HISS predicts that near-interface V_N, Si₃N₄ on the polar faces of Al₀.₂₅Ga₀.₇₅N (Al₀.₂₅Ga₀.₇₅N(0001) metal face/a-Si₃N₄ interface 1, 5.0 Å into the Si₃N₄, at a site bonded to 3 Si) (remark: one site in one model; shallow levels aren't counted; includes a wider rearrangement of the stack; its rebonding leaves an atom further out short of a bond) has a stable charge with the Fermi level at the VBM of Al0.25Ga0.75N of 3 e and a stable charge with the Fermi level at the CBM of Al0.25Ga0.75N of -1 e.